When vanadium phosphorus trisulfide [C2/m, #12] is calculated with r2SCAN meta-GGA, the density is 2.92 g/cm³, the energy above competing phases is -43 meV/atom and the cohesive energy is 4.17 eV/atom.

When AuPd [I41/amd, #141] is calculated with r2SCAN meta-GGA, the density is 15.57 g/cm³, the cohesive energy is 3.87 eV/atom and the states at Fermi level is 0.34 per eV per atom.

We ran DFT (PBE) on B6LiTa3 [P-1, #2] and found that its density is 10.34 g/cm³, its cohesive energy is 6.95 eV/atom and its states at Fermi level is 0.20 per eV per atom.

When NiO5Sr2Tl [P4/mmm, #123] is calculated with r2SCAN meta-GGA, the density is 7.16 g/cm³, the energy above competing phases is 45 meV/atom, the cohesive energy is 4.62 eV/atom and the states at Fermi level is 0.31 per eV per atom.

We ran r²SCAN+U on orthorhombic perovskite CaCoO3 [Pnma] and found that its density is 4.55 g/cm³, its energy above competing phases is 104 meV/atom and its states at Fermi level is 0.08 per eV per atom.

We ran r²SCAN+U on CoF6Fe [P21/c, #14] and found that its density is 3.73 g/cm³ and its energy above competing phases is 3 meV/atom.

When LiO6TaW [Immm, #71] is calculated with r2SCAN meta-GGA, the density is 6.63 g/cm³, the energy above competing phases is 89 meV/atom and the cohesive energy is 6.42 eV/atom.

When GdNaO2 [I41/amd, #141] is calculated with r2SCAN meta-GGA, the density is 6.22 g/cm³, the energy above competing phases is -117 meV/atom and the cohesive energy is 5.65 eV/atom.

When Al2Mg2SbSe5 [R-3m, #166] is calculated with r²SCAN+rVV10, the density is 4.19 g/cm³, the energy above competing phases is 31 meV/atom and the cohesive energy is 3.81 eV/atom.

When La8Mg3NiMn4O24 [R-3] is calculated with r²SCAN+rVV10, the density is 6.67 g/cm³, the energy above competing phases is 0 meV/atom and the cohesive energy is 6.34 eV/atom.

We ran r²SCAN+D3 on I2IrLa2 [R-3m, #166] and found that its density is 6.95 g/cm³, its energy above competing phases is 57 meV/atom and its states at Fermi level is 0.63 per eV per atom.

When K4Mn3F11 [P4mm] is calculated with r²SCAN+U, the density is 3.06 g/cm³ and the energy above competing phases is 45 meV/atom.

We ran r2SCAN meta-GGA on HgMoO5Pb [P-1, #2] and found that its density is 7.18 g/cm³ and its cohesive energy is 4.42 eV/atom.

When BrGaI2 [C2/m, #12] is calculated with optB86b-vdW, the density is 4.22 g/cm³ and the energy above competing phases is 15 meV/atom.

We ran r2SCAN meta-GGA on BeGdSi [P63/mmc, #194] and found that its density is 5.99 g/cm³, its cohesive energy is 4.83 eV/atom and its states at Fermi level is 0.41 per eV per atom.

We ran r2SCAN meta-GGA on BiCr2CuO6 [P1, #1] and found that its density is 7.30 g/cm³, its energy above competing phases is 137 meV/atom, its cohesive energy is 4.65 eV/atom and its states at Fermi level is 0.27 per eV per atom.

When Mo2O6TiV [R3, #146] is calculated with r²SCAN+U+rVV10, the density is 5.80 g/cm³ and the energy above competing phases is 18 meV/atom.

When Dy2KNiO5 [Immm, #71] is calculated with r²SCAN+U, the density is 7.10 g/cm³, the energy above competing phases is 22 meV/atom and the states at Fermi level is 0.27 per eV per atom.

We ran r2SCAN meta-GGA on Rb2NaSnF6 [Fm-3m] and found that its density is 4.18 g/cm³ and its cohesive energy is 3.92 eV/atom.

When PbSe4Tl2Zr [C2/c, #15] is calculated with r²SCAN+rVV10, the density is 7.56 g/cm³, the energy above competing phases is -10 meV/atom and the cohesive energy is 4.04 eV/atom.

When CrNiRh [Ama2, #40] is calculated with r2SCAN meta-GGA, the density is 9.55 g/cm³, the cohesive energy is 4.55 eV/atom and the states at Fermi level is 1.135 per eV per atom.

We ran r2SCAN meta-GGA on CoNiPt2 [P4/mmm, #123] and found that its density is 15.84 g/cm³, its energy above competing phases is -4 meV/atom, its cohesive energy is 5.33 eV/atom and its states at Fermi level is 0.72 per eV per atom.

We ran r2SCAN meta-GGA on Nb4PRh [I422, #97] and found that its density is 8.51 g/cm³, its energy above competing phases is 67 meV/atom, its cohesive energy is 6.34 eV/atom and its states at Fermi level is 0.55 per eV per atom.

We ran r2SCAN meta-GGA on Mg3Ru [Pm-3m, #221] and found that its density is 4.08 g/cm³, its cohesive energy is 2.81 eV/atom and its states at Fermi level is 0.55 per eV per atom.